Task: estimate the transition-state theory on RPBE//r2SCAN+rVV10 result for the reaction H2O(g) → OH* + H* (dissociative adsorption) at neighbouring atoms of two dimers in one row (bare Si and bare Si) on otherwise H-saturated Si(001)(2×1) (2.36 nm² cell) (remark: r2SCAN+rVV10 missed its lab check on barriers).
Answer: log10 of the rate of crossing the barrier in s⁻¹ (from the gas at 1 Torr, per free site, 1000 °C) 3.8

Q: What does transition-state theory on RPBE//r2SCAN+rVV10 give for the etch step (*O)3Si(OCH3) + HCl(g) → (*O)3SiCl + CH3OH(g) (HCl replacing OCH3) on α-cristobalite SiO$_2$(101) surface with 4.9 single silanols/nm² (1.63 nm² cell) (remark: r2SCAN+rVV10 missed its lab check on barriers)?
A: The log10 of the rate of crossing the barrier in s⁻¹ (from the gas at 1 Torr, per free site, 25 °C) is -22.8, the log10 of the rate of crossing the barrier in s⁻¹ (from the gas at 1 Torr, per free site, 250 °C) is -12.3 and the log10 of the rate of crossing the barrier in s⁻¹ (from the gas at 1 Torr, per free site, 600 °C) is -6.7.

Task: estimate the transition-state theory on HSE06-D3(BJ)//r2SCAN+rVV10 with a CCSD(T) cluster correction result for the reaction Si2H6(g) → SiH3* + SiH3* (dissociative adsorption) at the two atoms of one dimer (bare Si and bare Si) on Si(001)-(2×1) with spectator H adatoms and a single Ge atom in the closest equivalent top-layer site without a direct bond to the reaction site (2.36 nm² cell) (remark: r2SCAN+rVV10 missed its lab check on barriers).
Answer: log10 of the rate of crossing the barrier in s⁻¹ (from the gas at 1 Torr, per free site, 400 °C) 0.7, log10 of the rate of crossing the barrier in s⁻¹ (from the gas at 1 Torr, per free site, 600 °C) 1.0, log10 of the rate of crossing the barrier in s⁻¹ (from the gas at 1 Torr, per free site, 800 °C) 1.2, log10 of the rate of crossing the barrier in s⁻¹ (from the gas at 1 Torr, per free site, 1000 °C) 1.3, log10 of the rate constant of crossing the barrier in s⁻¹ (from the adsorbed state, 400 °C) 8.5 and log10 of the rate constant of crossing the barrier in s⁻¹ (from the adsorbed state, 600 °C) 9.2

Task: estimate the transition-state theory on HSE06-D3(BJ)//r2SCAN+rVV10 result for the etch step *Hf + *OH + HBr(g) → *Hf-Br + H2O(g) (HBr turning OH into H2O) on aminated monoclinic HfO2(001), with 3.8 bridging NH2 and 3.8 bridging OH per nm² (1.06 nm² cell) (remark: not checked against measurements; a lower path may exist; the products lie above the transition state; the surface is metastable, as it has a lower form).
Answer: log10 of the rate of crossing the barrier in s⁻¹ (from the gas at 1 Torr, per free site, 600 °C) 4.1, log10 of the rate constant of crossing the barrier in s⁻¹ (from the adsorbed state, 25 °C) 11.3, log10 of the rate constant of crossing the barrier in s⁻¹ (from the adsorbed state, 250 °C) 11.7 and log10 of the rate constant of crossing the barrier in s⁻¹ (from the adsorbed state, 600 °C) 12.0

Task: estimate the transition-state theory on ωB97M-V//r2SCAN+rVV10 result for the reaction N-SiH2Cl* + H → N-SiHCl* + H2 (hydrogen abstraction by a radical; following N-H* + SiH2Cl2 → N-SiH2Cl* + HCl; the grafted Si is bonded to one NH of the surface) on β-Si$_3$N$_4$(0001) bearing 6.0 NH$_2$ groups and 6.0 NH groups per nm² (1.50 nm² cell) (remark: not checked against measurements).
Answer: log10 of the rate of crossing the barrier in s⁻¹ (from the gas at 1 Torr, per free site, 100 °C) 3.7, log10 of the rate of crossing the barrier in s⁻¹ (from the gas at 1 Torr, per free site, 200 °C) 4.2, log10 of the rate of crossing the barrier in s⁻¹ (from the gas at 1 Torr, per free site, 300 °C) 4.4 and log10 of the rate of crossing the barrier in s⁻¹ (from the gas at 1 Torr, per free site, 400 °C) 4.6

Q: What does transition-state theory on RPBE//r2SCAN+rVV10 give for the ligand transfer O* + SO2Cl2 → O-SO2Cl* + Cl*, which hands Cl to a top Al atom (originally bonded to 3 O) on amorphous Al$_2$O$_3$ at zero adsorbate coverage (1.11 nm² cell) (remark: not checked against measurements; a higher saddle may lie on the way; one patch of a glass that a learned potential made)?
A: The log10 of the rate of crossing the barrier in s⁻¹ (from the gas at 1 Torr, per free site, 150 °C) is -6.2, the log10 of the rate of crossing the barrier in s⁻¹ (from the gas at 1 Torr, per free site, 250 °C) is -4.9 and the log10 of the rate of crossing the barrier in s⁻¹ (from the gas at 1 Torr, per free site, 350 °C) is -4.0.

Task: estimate the transition-state theory on rev-vdW-DF2//r2SCAN+rVV10 result for the reaction Si2H6(g) → Si2H5* + H* (dissociative adsorption) at the two atoms of one dimer (bare Si and bare Si) on clean Si$_{0.75}$Ge$_{0.25}$(001)-(2×1), coherently strained to the Si lattice constant (−1.0%) (2.36 nm² cell) (remark: r2SCAN+rVV10 missed its lab check on barriers; one random arrangement of the alloy).
Answer: log10 of the rate of crossing the barrier in s⁻¹ (from the gas at 1 Torr, per free site, 400 °C) 2.9, log10 of the rate of crossing the barrier in s⁻¹ (from the gas at 1 Torr, per free site, 600 °C) 2.5, log10 of the rate of crossing the barrier in s⁻¹ (from the gas at 1 Torr, per free site, 800 °C) 2.3, log10 of the rate of crossing the barrier in s⁻¹ (from the gas at 1 Torr, per free site, 1000 °C) 2.2, log10 of the rate constant of crossing the barrier in s⁻¹ (from the adsorbed state, 400 °C) 10.0 and log10 of the rate constant of crossing the barrier in s⁻¹ (from the adsorbed state, 600 °C) 10.3

Q: What does transition-state theory on HSE06-D3(BJ)//r2SCAN+rVV10 with a ωB97M-V cluster correction give for the etch step (*Ge)3GeF + H2O(g) → (*Ge)2GeF(OH) + *GeH (H2O breaking the Ge-Ge back bond) on (111) surface of germanium with every outermost atom terminated by a single hydrogen atom (1.25 nm² cell) (remark: r2SCAN+rVV10 missed its lab check on barriers)?
A: The log10 of the rate of crossing the barrier in s⁻¹ (from the gas at 1 Torr, per free site, 25 °C) is -27.6, the log10 of the rate of crossing the barrier in s⁻¹ (from the gas at 1 Torr, per free site, 250 °C) is -14.8, the log10 of the rate of crossing the barrier in s⁻¹ (from the gas at 1 Torr, per free site, 600 °C) is -7.8, the log10 of the rate constant of crossing the barrier in s⁻¹ (from the adsorbed state, 25 °C) is -23.0, the log10 of the rate constant of crossing the barrier in s⁻¹ (from the adsorbed state, 250 °C) is -8.5 and the log10 of the rate constant of crossing the barrier in s⁻¹ (from the adsorbed state, 600 °C) is -0.8.